r2SCAN predicts that the 5 non-hydroxyl O atoms (those within 4 Å of the defect) at interstitial H (charge -1; as a hydroxyl; nearest metals Ga at 2.6 Å, In at 2.9 Å, In at 3.0 Å, Ga at 3.8 Å and Zn at 3.8 Å) in reduced-density amorphous InGaZnO$_{4}$ (ρ = 4.75 g cm⁻³) (remark: not checked against measurements; a learned potential made the glass; metals trap two of the electrons, and in HSE06 such forms are almost never as stable as charge +1; without the cell's charged background, about 0.2 eV higher per unit of positive charge) has an initial-state ⟨E$_{B}$(defect) − E$_{B}$(no defect)⟩ for the O 1s level of the same atoms of -0.33 eV. ωB97M-V//r²SCAN+rVV10 with a CCSD(T) cluster correction gives the reaction SiHSiH3(g) + H* → SiH2(SiH3)* (insertion in a surface bond) at a surface Ge atom next to Si on hydrogen-terminated Si(001)-2×1 surface (2.36 nm² surface cell) (remark: not checked against measurements; a structure isn't fully relaxed) a reaction energy with the separated reactants as the zero of energy, to the product of -3.01 eV. rev-vdW-DF2//PBE0-D3(BJ) gives the gas-phase reaction Al(N(CH3)2)I2 → AlHI2 + CH3NCH2 (remark: not checked against measurements) a heat of reaction, ΔH, at 298 K of 173.3 kJ/mol. r²SCAN+rVV10 with PBEsol's Born charges and ε∞ predicts that perovskite-type SrTiO$_{3}$ with 1 Ti atom and 2 O atoms removed from a cell of 8 formula units (most stable configuration found, fully relaxed, P1 symmetry, pseudocubic a ≤ b ≤ c, clamped single-domain values at 0 K) (remark: this method missed its lab check; the cell is polar, so this may be a frozen ferroelectric's response; omits the quantum motion that keeps real SrTiO3 non-polar) has a mean zero-frequency dielectric permittivity ε(0) of 83.5, a static dielectric constant along a of 97.6, a static permittivity in the b direction of 80.3 and a static permittivity ε$_{c}$ of 72.6. RPBE//rev-vdW-DF2 predicts that the reaction AlH(CH3)2Cl* + TiCl3* → Al(CH3)2Cl* + TiHCl3* on Al-terminated γ-TiAl(110) (remark: this method puts whole depositions too far uphill; a bond is so stretched that an adsorbate may be little more than its pieces; may include the slab's own magnetism) has a reaction energy at infinite separation of the adsorbed species of -0.53 eV. PBEsol predicts that $\mathrm{O_{C}}$ in 4H-silicon carbide (P6$_{3}$mc) (4H, C(h) site, q = 0, O off-center) (remark: from a small supercell, whose images affect the defect strongly) has an on-site IFC of O (softest axis) of 5.6 eV/Å², an on-site force constant of O along the intermediate principal axis of 11.6 eV/Å² and an O self-force constant along the stiffest principal axis of 19.1 eV/Å². ωB97M-V//ωB97X-D3(BJ) gives the dissociation of Mo(C$_{2}$H$_{4}$)(CO)$_{2}$⁺ into Mo(C$_{2}$H$_{4}$)(CO) and CO⁺ in the gas phase (remark: not checked against measurements; a ground state's spin is unsure) a dissociation energy at 0 K of 9.16 eV. HSE06 ΔSCF gives an O atom (bonded to 2 Al at 1.67 to 1.69 Å with an angle of 123°; 6.3 Å into the amorphous Al2O3 from the interface) in a stack of Al$_{2}$O$_{3}$ film on the Ge(001) substrate (remark: atoms' shifts narrowly missed their lab check; one small model of the interface) an O 1s chemical shift from the average binding energy in the bulk-like region of the amorphous Al$_{2}$O$_{3}$ of -1.09 eV. LAK on r²SCAN geometries predicts that a Ga atom (bonded to 4 O; 3.31 Å from the defect) at an O vacancy holding one H (charge -1; as H on metal; the missing O was bonded to 3 Ga; nearest metals Ga at 1.5 Å, Ga at 1.7 Å, Ga at 1.9 Å, Ga at 3.3 Å and Ga at 3.5 Å) in amorphous GaZnO_x (Ga/Zn = 5/1) (remark: such values missed their lab check; a learned potential made the glass; metals trap two of the electrons, and in HSE06 such forms are almost never as stable as charge +1) has a ⁷¹Ga NMR quadrupolar coupling parameter C_Q of 23.6 MHz. r²SCAN molecular dynamics predicts that the recoil ejection of F from the surface of HF-modified Si(100) (5.1 HF nm⁻² added to the bare p(2×2) buckled-dimer surface) (T = 0 K, cell area A = 1.18 nm², outward recoil ⊥ surface, outermost F bound to 1 surface Si) (remark: not checked against measurements) has an est. post-escape outward K.E. of F (recoil energy 7.753 eV) of 0.15 eV and an est. post-escape outward K.E. of F (recoil energy 9.009 eV) of 1.79 eV. r2SCAN predicts that an In atom (bonded to 6 O; 3.62 Å from the defect) at interstitial H (charge -1; as H on metal; nearest metals In at 1.9 Å, Ga at 2.4 Å, In at 2.6 Å, Ga at 2.9 Å and In at 3.0 Å) in amorphous InGaO_x (In/Ga = 2/1) (remark: such values missed their lab check, which had only other elements; a learned potential made the glass; usually not the lowest form at this charge) has a C_Q(¹¹⁵In) of 229 MHz and a η (EFG) of 0.69. LAK + Landauer transport gives the Cu/Si/Cu sandwich with fcc (111) leads and an Si coverage of 12 atoms/nm² (stack order from bottom to top, close-packed directions parallel, twin-related electrodes) (remark: the same calculation in r2SCAN missed its lab check on sharp joins of pure metals; an idealized interface; a lower structure may exist) a specific resistance of 0.439 fΩ m², a mean electron reflection probability of 32.9 % and a specific Landauer conductance (per unit area) of 0.7499 ×10¹⁵ S/m². HSE06 on r²SCAN geometries gives an O atom (bonded to 2 In and 2 Ga; 2.41 Å from the defect) at interstitial H (charge -1; as H on metal; nearest metals In at 2.0 Å, Ga at 2.1 Å, In at 2.2 Å, Ga at 2.6 Å and Ga at 3.0 Å) in amorphous 2:2:1 indium-gallium-zinc oxide (remark: such values missed their lab check; a learned potential made the glass; usually not the lowest form at this charge) a ¹⁷O QCC (C_Q) of 2.66 MHz. r2SCAN predicts that (Mg, Hf)-codoped w-AlN with Mg on 16.7% and Hf on 16.7% of cation sites ((0001)-oriented film at +2% biaxial strain, single Al$_{32}$Mg$_{8}$Hf$_{8}$N$_{48}$ special quasirandom structure) (remark: not checked against measurements) has a lattice constant a of 3.304 Å and a c-axis lattice parameter of 4.932 Å. ωB97X-D3(BJ) gives gaseous Sb2⁺ (doublet, cation of: diantimony) a Hirshfeld net atomic charge on each antimony of 0.50 e and an unpaired spin population on each antimony from Hirshfeld analysis of 0.50. rev-vdW-DF2//r²SCAN+rVV10 predicts that the reaction O-H* + HfCp2Cl2 → O-Hf(C5H5)Cl2* + CpH (HfCp2Cl2 = dichlorobis(cyclopentadienyl)hafnium) at a full inhibitor layer of bis(dimethylamino)dimethylsilane (bound by SiMe2(NMe2)2 + H* → SiC4H12N* + C2H7N; 2.1 per nm²), less one molecule per cell, on amorphous SiO2 with 4.1 OH per nm² (1.45 nm² cell) (remark: not checked against measurements; one patch of a glass that a learned potential made; the reference layer relaxed to a lower form; the slab has a lower form) has an apparent barrier (transition state vs. separated reactants) of 0.77 eV, an activation barrier relative to the adsorbed state of 1.58 eV, a ΔE$_{TS}$ = E$_{TS}$(with inhibitor) − E$_{TS}$(without inhibitor), best site on each surface of 0.56 eV, a ΔE$_{r}$ for forming the adsorbed products from the non-interacting reactants of -0.77 eV and an overall reaction energy, separated reactants to separated products of -0.36 eV.